Compound & System & Method & Remark & ¹¹⁵In NMR quadrupolar coupling parameter C_Q [MHz] & Asymmetry parameter η of the electric field gradient tensor \\
\hline
low-density a-InGaZnO4 (ρ = 4.75 g/cm³) & In atom (bonded to 5 O; 3.79 Å from the defect) at interstitial H (charge -1; as H on metal; nearest metals Ga at 1.6 Å, In at 2.6 Å, Zn at 2.7 Å, In at 3.4 Å and Ga at 3.6 Å) & r2SCAN & such values missed their lab check, which had only other elements; a learned potential made the glass; usually not the lowest form at this charge & 320 & 0.71 \\